First-principles data

[r2SCAN] zinc-blende GaAs [F-43m, #216], defect pair of a Ga-on-As antisite and an As vacancy defect, net charge -1 e (remark: such values missed their lab check; one k-point can split like atoms by about 0.3 eV): initial-state As 3d binding-energy shift from the perfect crystal (one atom 5.3 Å from the defect's centre, the lower in value of 2 sorts there) = -0.34 eV, initial-state As 3d binding-energy shift from the perfect crystal (one atom 5.3 Å from the defect's centre, the higher in value of 2 sorts there) = -0.23 eV, initial-state As 3d binding-energy shift from the perfect crystal (one atom 5.9 Å from the defect's centre) = -0.17 eV